With OFR2, we obtain for HfNbMo2N4 in P-3m1 (P-3m1 order with 0% unlike pairs) (remark: doubtful: it includes the strain energy of another functional's geometry) a relative energy vs. P3m1 ordering of -3.643 meV per atom. Calculations on WTiCrC₃ in P-6m2 (P-6m2 ordering, 0% unlike pairs) with r2SCAN-L (remark: doubtful: it includes the strain energy of another functional's geometry) yield a relative energy vs. P3m1 ordering of 5.249 meV per atom. Calculations on Mg₄BC in P-3m1 (P-3m1 ordering, 0% unlike pairs) with PBEsol+D3 (remark: doubtful: it includes the strain energy of another functional's geometry) yield a relative energy vs. P3m1 ordering of 213.3 meV per atom. With optB88-vdW, we obtain for Nb₃TiSi₂Sn₂ in P-3m1 (P-3m1 ordering, 5% unlike pairs) (remark: doubtful: it includes the strain energy of another functional's geometry) a relative energy vs. P3m1 ordering of 1.166 meV per atom. Calculations on Hf₃NbC₂Si₂ in P-3m1 (P-3m1 ordering, 0% unlike pairs) with WC (remark: doubtful: it includes the strain energy of another functional's geometry) yield a relative energy vs. P3m1 ordering of -4.533 meV per atom. Calculations on HfAlNbN₃ in P-3m1 (P-3m1 ordering, 0% unlike pairs) with PET-OMAD-S (machine-learned potential) yield a relative energy vs. P3m1 ordering of -14.82 meV per atom. With WC, we obtain for Zr3NbAl2C2 in P-3m1 (P-3m1 order with 17% unlike pairs) (remark: doubtful: it includes the strain energy of another functional's geometry) a relative energy vs. P3m1 ordering of 0.111 meV per atom. With PET-MAD-S 1.6 (machine-learned potential), we obtain for Hf3ZrSb2As2 in P-3m1 (P-3m1 order with 5% unlike pairs) a relative energy vs. P3m1 ordering of 2.361 meV per atom.